compound	space group	system	method	remark	result
beta-gallium oxide	No. 12	vacancy–nitrogen complex (V_O–N_O), charge 0, spin 1/2, on the O site with 3 Ga at a mean 1.91 Å and the O site with 4 Ga at a mean 2.01 Å, about Cs symmetry, nucleus: Ga with 3 O at 1.85 to 1.88 Å, with the most spin	PBEsol on HSE06 geometries	this charge is never the stable one	⁶⁹Ga nuclear quadrupole coupling eQV_zz/h 24.9 MHz; local spin population from Voronoi analysis 0.393 electrons
InGaZnO4	P2/m	interstitial N, Ga and Zn ordered in rows, charge +2, spin 1/2, about Cs symmetry, nucleus: Ga with 5 O at 1.83 to 2.09 Å, 2.47 Å from the atom with the most spin	r2SCAN on HSE06 geometries	the sign means little, as η is near 1	⁶⁹Ga nuclear quadrupole coupling eQV_zz/h -34.8 MHz